Simulation summary

Within HISS, a (101) film of SrNi4Sn2 (about 8 Å thick) is found to have a theoretical E_g of 0.0 eV. Within DFT-r2SCAN, KNa2AsO4 (space group I-42m) is found to have an a-axis lattice constant of 5.728 angstrom, a unit-cell parameter c of 7.252 angstrom, a theoretical density of 3.126 g/cm³, a mean nearest-neighbour distance of 1.988 angstrom and a mean Na–neighbor distance (4 nearest neighbors) of 2.281 angstrom. H6InGaN2F6 (space group Cm, #8) was studied in PBEsol+D3(BJ) (remark: doubtful), where its hole eff. mass (directional harmonic avg.) equals 4.436 m₀. Within HISS, a neutral Zr monovacancy (V_Zr) (6-fold site) in Hf2Zr3N4 (space group P-3m1, #164) (36-atom cell) is found to have an electronic density of states near the Fermi level (within about 0.4 eV) of 0.250 states/eV per atom. A neutral Ni monovacancy (V_Ni) (site 2 of 3) in Ni3Cu (space group I4/mmm, #139) (32-atom cell) was studied in DFT-PBEsol, where its electronic density of states near the Fermi level (within about 0.4 eV) equals 1.471 states/eV per atom, its spin polarization near E_F equals -48.37 %, its net spin magnetic moment per cell equals 11.66 Bohr magnetons and its maximum local spin moment equals 0.620 Bohr magnetons. A Bi atom occupying a Te lattice site (Bi_Te) (site 2 of 2) in Zn4S3Te (space group R3m, #160) (1 in 6) was studied in DFT-PBEsol, where its ΔE_sub equals 1.6 eV. Within DFT-r2SCAN, a neutral Nb antisite on the As site (Nb_As) (next to 6 Nb) in TaNb7As3P5 (space group C2, #5) (32-atom cell) is found to have an average outward displacement of the defect's nearest neighbors of 0.079 angstrom and a greatest distance moved by any host atom of 0.248 angstrom. Within vdW-DF-cx, BaO4 (space group C2/c, #15) is found to have a theoretical E_g of 0.0 eV.